First-principles data

* Cs₂WOF₅ (space group I4mm): r2SCAN+U number of 5p electrons per cesium atom in filled states 6.0, occupied Cs 5p band center relative to the valence band maximum -7.50 eV, number of 5d electrons per tungsten atom in filled states 3.1, occupied W 5d band center relative to the valence band maximum -4.85 eV, number of 2p electrons per oxygen atom in filled states 4.7, occupied O 2p band center relative to the valence band maximum -3.49 eV
* Sr2BiSbSe5 (space group Cmc21): r2SCAN+rVV10 number of 6s electrons per bismuth atom in filled states 2.0, occupied Bi 6s band center relative to the valence band maximum -11.38 eV, number of 6p electrons per bismuth atom in filled states 2.3, number of 5s electrons per antimony atom in filled states 1.9, occupied Sb 5s band center relative to the valence band maximum -9.15 eV, number of 5p electrons per antimony atom in filled states 2.5
* Hg2TeS (space group P-4m2): r2SCAN+rVV10 number of 3p electrons per sulfur atom in filled states 5.0, occupied S 3p band centre relative to E_F -3.05 eV
* Sc₃PbB (space group Pm3̄m): r2SCAN meta-GGA number of 3d electrons per scandium atom in filled states 1.7, occupied Sc 3d band centre relative to E_F -1.64 eV, number of 6s electrons per lead atom in filled states 1.6, occupied Pb 6s band centre relative to E_F -8.83 eV, number of 6p electrons per lead atom in filled states 3.4, occupied Pb 6p band centre relative to E_F -2.10 eV
* Ba₂Rh₃IrSb₄ (space group P4̄m2): r2SCAN meta-GGA number of 5s electrons per antimony atom in filled states 1.6, occupied Sb 5s band centre relative to E_F -9.92 eV, number of 5p electrons per antimony atom in filled states 3.5, occupied Sb 5p band centre relative to E_F -3.60 eV
* BaHgP₂O₇ (space group P1̄): r2SCAN meta-GGA number of 5p electrons per barium atom in filled states 6.0, occupied Ba 5p band center relative to the valence band maximum -10.31 eV, number of 5d electrons per mercury atom in filled states 9.9, occupied Hg 5d band center relative to the valence band maximum -4.62 eV, number of 3p electrons per phosphorus atom in filled states 1.1, occupied P 3p band center relative to the valence band maximum -5.33 eV
* Zn₂In (space group P6₃/mmc): r2SCAN meta-GGA number of 3d electrons per zinc atom in filled states 10, occupied Zn 3d band centre relative to E_F -7.95 eV, number of 5s electrons per indium atom in filled states 1.5, occupied In 5s band centre relative to E_F -5.22 eV, number of 5p electrons per indium atom in filled states 2.6, occupied In 5p band centre relative to E_F -3.84 eV
* Ti₂NbSe₄ (space group C2/m): r2SCAN meta-GGA number of 3d electrons per titanium atom in filled states 2.8, occupied Ti 3d band centre relative to E_F -2.44 eV, number of 4d electrons per niobium atom in filled states 4.2, occupied Nb 4d band centre relative to E_F -2.55 eV, number of 4p electrons per selenium atom in filled states 4.5, occupied Se 4p band centre relative to E_F -4.06 eV
* TiRh₄Zn₂In (space group P4/mmm): r2SCAN meta-GGA number of 5s electrons per indium atom in filled states 1.2, occupied In 5s band centre relative to E_F -6.72 eV, number of 5p electrons per indium atom in filled states 2.4, occupied In 5p band centre relative to E_F -3.82 eV
* C₁₂H₈Cl₂N₂O₄S (space group P1̄): r2SCAN+rVV10 number of 2p electrons per carbon atom in filled states 2.7, occupied C 2p band center relative to the valence band maximum -4.83 eV, number of 1s electrons per hydrogen atom in filled states 0.6, occupied H 1s band center relative to the valence band maximum -5.95 eV, number of 2p electrons per oxygen atom in filled states 4.6, occupied O 2p band center relative to the valence band maximum -3.80 eV
* RbPbRhF₆ (space group Imma): r2SCAN meta-GGA number of 4p electrons per rubidium atom in filled states 6.0, occupied Rb 4p band center relative to the valence band maximum -9.17 eV, number of 6s electrons per lead atom in filled states 1.9, occupied Pb 6s band center relative to the valence band maximum -5.59 eV, number of 6p electrons per lead atom in filled states 0.7, occupied Pb 6p band center relative to the valence band maximum -4.39 eV
* Ba₂In₂Ga (space group C2/m): r2SCAN meta-GGA number of 5p electrons per barium atom in filled states 6.0, occupied Ba 5p band centre relative to E_F -14.00 eV, number of 5s electrons per indium atom in filled states 1.3, occupied In 5s band centre relative to E_F -5.23 eV, number of 5p electrons per indium atom in filled states 2.6, occupied In 5p band centre relative to E_F -1.54 eV
* Cs₃Sr₂PaSe₆ (space group C2/m): r2SCAN+rVV10 number of 5p electrons per cesium atom in filled states 6.0, occupied Cs 5p band center relative to the valence band maximum -7.88 eV, number of 6d electrons per protactinium atom in filled states 2.8, number of 5f electrons per protactinium atom in filled states 1.7, occupied Pa 5f band center relative to the valence band maximum -0.57 eV, number of 4p electrons per selenium atom in filled states 5.0
* Ag₂ZnGaS₄ (space group I4̄): r2SCAN meta-GGA number of 4d electrons per silver atom in filled states 9.7, occupied Ag 4d band centre relative to E_F -3.21 eV, number of 3d electrons per zinc atom in filled states 10, occupied Zn 3d band centre relative to E_F -6.39 eV, number of 4s electrons per gallium atom in filled states 1.0, occupied Ga 4s band centre relative to E_F -8.12 eV
* CaAg₃Te₃ (space group R3̄): r2SCAN+rVV10 number of 4d electrons per silver atom in filled states 9.9, occupied Ag 4d band centre relative to E_F -3.96 eV, number of 5s electrons per tellurium atom in filled states 1.8, occupied Te 5s band centre relative to E_F -10.93 eV, number of 5p electrons per tellurium atom in filled states 4.9, occupied Te 5p band centre relative to E_F -2.24 eV
* HfPd (space group Cmcm): r2SCAN meta-GGA number of 5d electrons per hafnium atom in filled states 2.9, occupied Hf 5d band centre relative to E_F -2.56 eV, number of 4d electrons per palladium atom in filled states 9.1, occupied Pd 4d band centre relative to E_F -4.18 eV
* Sc2Pd2BiSb (space group Pm): r2SCAN meta-GGA number of 3d electrons per scandium atom in filled states 1.8, occupied Sc 3d band center relative to the valence band maximum -2.53 eV, number of 4d electrons per palladium atom in filled states 9.3, occupied Pd 4d band center relative to the valence band maximum -4.10 eV, number of 6s electrons per bismuth atom in filled states 1.7, occupied Bi 6s band center relative to the valence band maximum -11.80 eV
* Mn₃SnO₆ (space group Pc): r2SCAN+U number of 3d electrons per manganese atom in filled states 5.0, occupied Mn 3d band center relative to the valence band maximum -3.43 eV, number of 5s electrons per tin atom in filled states 0.6, occupied Sn 5s band center relative to the valence band maximum -7.60 eV, number of 5p electrons per tin atom in filled states 0.9, occupied Sn 5p band center relative to the valence band maximum -5.23 eV
* SrCuZn₁₁ (space group C2/m): r2SCAN meta-GGA number of 3d electrons per copper atom in filled states 9.8, occupied Cu 3d band centre relative to E_F -3.39 eV, number of 3d electrons per zinc atom in filled states 10, occupied Zn 3d band centre relative to E_F -7.63 eV
* CuAu5Si (space group P4/mmm): r2SCAN meta-GGA number of 3d electrons per copper atom in filled states 9.8, occupied Cu 3d band centre relative to E_F -2.43 eV, number of 5d electrons per gold atom in filled states 9.7, occupied Au 5d band centre relative to E_F -4.82 eV, number of 3p electrons per silicon atom in filled states 3.1, occupied Si 3p band centre relative to E_F -4.90 eV
* LaNi₂Ga₂ (space group Fddd): r2SCAN meta-GGA number of 5d electrons per lanthanum atom in filled states 2.2, occupied La 5d band centre relative to E_F -2.62 eV, number of 4f electrons per lanthanum atom in filled states 0.2, occupied La 4f band centre relative to E_F -1.83 eV, number of 3d electrons per nickel atom in filled states 8.9, occupied Ni 3d band centre relative to E_F -1.96 eV
* Ta2V3Ge (space group P63/mmc): r2SCAN meta-GGA number of 5d electrons per tantalum atom in filled states 4.0, occupied Ta 5d band centre relative to E_F -1.82 eV, number of 3d electrons per vanadium atom in filled states 4.0, occupied V 3d band centre relative to E_F -1.45 eV, number of 4s electrons per germanium atom in filled states 1.3, occupied Ge 4s band centre relative to E_F -9.58 eV
* Hf₇Pt₃ (space group P6₃mc): r2SCAN meta-GGA number of 5d electrons per hafnium atom in filled states 3.0, occupied Hf 5d band centre relative to E_F -2.06 eV, number of 5d electrons per platinum atom in filled states 8.7, occupied Pt 5d band centre relative to E_F -4.49 eV
* Hf₂ON₂ (space group P1): r2SCAN meta-GGA number of 5d electrons per hafnium atom in filled states 1.9, occupied Hf 5d band center relative to the valence band maximum -3.49 eV, number of 2p electrons per oxygen atom in filled states 5.0, occupied O 2p band center relative to the valence band maximum -4.24 eV, number of 2p electrons per nitrogen atom in filled states 4.2, occupied N 2p band center relative to the valence band maximum -2.35 eV
* C₁₀H₇N₃O (space group P1̄): r2SCAN+rVV10 number of 2p electrons per carbon atom in filled states 2.6, occupied C 2p band center relative to the valence band maximum -5.46 eV, number of 1s electrons per hydrogen atom in filled states 0.6, occupied H 1s band center relative to the valence band maximum -6.80 eV, number of 2p electrons per oxygen atom in filled states 3.9, occupied O 2p band center relative to the valence band maximum -6.20 eV
* SrGa2Ge (space group Pnma): r2SCAN meta-GGA number of 4p electrons per germanium atom in filled states 2.8, occupied Ge 4p band centre relative to E_F -3.42 eV
* La₄PS₃ (space group Pm3̄m): r2SCAN+rVV10 number of 5d electrons per lanthanum atom in filled states 2.0, number of 4f electrons per lanthanum atom in filled states 0.2, occupied La 4f band centre relative to E_F -2.46 eV, number of 3p electrons per phosphorus atom in filled states 3.7, occupied P 3p band centre relative to E_F -2.78 eV, number of 3p electrons per sulfur atom in filled states 4.5
* Ta₂WMn (space group Fm3̄m): r2SCAN meta-GGA number of 5d electrons per tantalum atom in filled states 4.0, occupied Ta 5d band centre relative to E_F -2.34 eV, number of 5d electrons per tungsten atom in filled states 5.2, occupied W 5d band centre relative to E_F -2.14 eV, number of 3d electrons per manganese atom in filled states 5.9, occupied Mn 3d band centre relative to E_F -1.60 eV
* C₁₄H₂₀ClN (space group P2₁): r2SCAN+rVV10 number of 3p electrons per chlorine atom in filled states 5.7, occupied Cl 3p band center relative to the valence band maximum -0.42 eV
* Ca₃Ni₂Ge₄ (space group C2/m): r2SCAN meta-GGA number of 3d electrons per nickel atom in filled states 9.0, occupied Ni 3d band centre relative to E_F -1.78 eV, number of 4s electrons per germanium atom in filled states 1.5, occupied Ge 4s band centre relative to E_F -8.67 eV, number of 4p electrons per germanium atom in filled states 3.4, occupied Ge 4p band centre relative to E_F -2.66 eV
* Zr₅Mn (space group Cmmm): r2SCAN meta-GGA number of 4d electrons per zirconium atom in filled states 3.1, occupied Zr 4d band centre relative to E_F -1.59 eV, number of 3d electrons per manganese atom in filled states 6.0, occupied Mn 3d band centre relative to E_F -1.28 eV
* Ti₄InC₂Sb (space group P6̄m2): r2SCAN meta-GGA number of 2p electrons per carbon atom in filled states 3.4, occupied C 2p band centre relative to E_F -3.63 eV, number of 5s electrons per antimony atom in filled states 1.6, occupied Sb 5s band centre relative to E_F -10.28 eV, number of 5p electrons per antimony atom in filled states 3.5